Calculated properties

formula  space group  system  method  result
TiCo$_3$Al$_2$  Cmmm, no. 65  Ti$_{Al}^{0}$ (site 3 of 3), 36-atom supercell  GGA-PBEsol  density of states within about 0.4 eV of the Fermi level 0.595 states/eV per atom; spin polarisation near the Fermi level 20.54 %; net spin moment of the cell 6.084 μB; largest spin moment on one atom 0.466 μB
Pb3Hg3SeS5  Cm  -  GGA-PBEsol  calculated band gap 0.90 eV
beta-Y2Si2O7  C2/m  Na substituting for Y, 1 in 6  r²SCAN  lattice constant a 6.829 Å; lattice constant b 9.142 Å; lattice constant c 4.789 Å; mean distance from the doped site to its 6 nearest neighbours 2.453 Å; change in volume per atom 1.982 %
La$_2$Pd$_5$Si$_2$  P4/mmm, no. 123  V$_{Pd}^{0}$ (12-fold site), relative to the pure elements, supercell of 36 atoms  PET-OMAD-S (machine-learned potential)  formation energy 1.18 eV
Heusler NbCo$_2$Al  Fm$\bar{3}$m, no. 225  V$_{Al}^{0}$, relative to the pure elements, supercell of 32 atoms  GGA-PBEsol  formation energy 3.61 eV
Mg2ZnO3  P42/mmc  Hg substituting for Zn, 1 in 8  r²SCAN  lattice constant a 5.585 Å; lattice constant c 5.652 Å; mean distance from the doped site to its 4 nearest neighbours 2.230 Å; change in volume per atom 1.647 %
Ba$_2$Pt$_5$Cu$_5$  Pmmm, no. 47  V$_{Cu}^{0}$ (next to 4 Cu and 4 Pt), relative to the pure elements, supercell of 24 atoms  GGA-PBEsol  formation energy 1.56 eV
Yb2Co3NiSi4  C222  -  r²SCAN  density of states within about 0.4 eV of the Fermi level 0.510 states/eV per atom; energy of mixing from YbNi2Si2 and YbCo2Si2 in the I4/mmm structure 8.784 meV/atom